DFT results

DFT (r2SCAN) predicts that a sheet of GeSb2Te4 (remark: doubtful) has an ionization energy of 5.12 eV.
DFT-LDA gives a 2D sheet of ordered SnSe<sub>0.5</sub>Te<sub>0.5</sub> an ionization energy of 4.25 eV.